Calculated properties

cubic LaCuO$_3$ [Pm$\bar{3}$m], P = 4 GPa by vdW-DF3-opt2 => calculated band gap E$_g$ 0.0 eV
rhombohedral In$_7$P$_4$As$_3$ [R3m] by vdW-DF-C09 => formation enthalpy -0.2 eV/atom